First-principles data

## Mg substituting for Si at the (110) twin boundary in MnP-type NiSi, 1.47 solute atoms per nm²
r²SCAN results
closest Mg-Ni approach: 2.45 Å
closest Mg-Si approach: 2.55 Å
Mg solute Bader net charge: 1.60 e
expansion normal to the boundary relative to the clean boundary: 0.02 Å